Computed values

Task: estimate the r²SCAN result for ScCoGe in Pnma.
Answer: square root of the Fermi-surface average of v_F² 2.08 10⁵ m/s, plasma frequency for light polarized along a 1.39 eV, plasma energy along the b direction 1.55 eV and ωp,c 1.46 eV

Q: What does r²SCAN give for YIrSi in Pnma?
A: The square root of the Fermi-surface average of v_F² is 3.85 10⁵ m/s, the plasma frequency for light polarized along a is 2.12 eV, the plasma energy along the b direction is 3.04 eV and the ωp,c is 2.70 eV.

Task: estimate the r²SCAN result for NdIr3Si2 in Imma.
Answer: square root of the Fermi-surface average of v_F² 6.01 10⁵ m/s, plasma frequency for light polarized along a 4.81 eV, plasma energy along the b direction 2.53 eV and ωp,c 2.65 eV

Task: estimate the r²SCAN result for NbCoSi in Pnma.
Answer: square root of the Fermi-surface average of v_F² 2.27 10⁵ m/s, plasma frequency for light polarized along a 1.28 eV, plasma energy along the b direction 1.84 eV and ωp,c 1.62 eV